DFT results

r²SCAN molecular dynamics gives one impact of a neutral 25 eV H atom on silicon (100) (clean p(2×2) buckled-dimer starting surface, added chlorine coverage 10.2 nm⁻²) (normal incidence, aimed 0.1 Å from the highest Si atom, on a line passing 1.85 Å from an Cl 1.0 Å above the top and 0.10 Å from an Si at the top, slab at 0 K) (remark: not checked against measurements; the pseudopotentials make the closest collision's repulsion too low; one trajectory, not a mean) a number of substrate bonds left broken of 0.00.
r²SCAN molecular dynamics predicts that one impact of a neutral 25 eV Ar atom on 4H-SiC(0001) with each top-layer Si atom saturated by one H (normal incidence, aimed 0.1 Å from the highest Si atom, on a line passing 0.10 Å from an H 1.5 Å above the top and 0.10 Å from an Si at the top, slab at 0 K) (remark: not checked against measurements; one trajectory, not a mean) has a broken-bond count in the slab among the atoms that remain, after relaxation of 0.00.
r²SCAN molecular dynamics predicts that one impact of a neutral 25 eV Ar atom on clean MgO(100) (incident along the normal, aimed at a point 0.1 Å from the highest Mg atom, on a line that passes 0.10 Å from Mg at the top and 0.09 Å from O 2.1 Å below the top, slab at 0 K) (remark: not checked against measurements; one trajectory, not a mean) has a number of substrate bonds left broken of 0.00.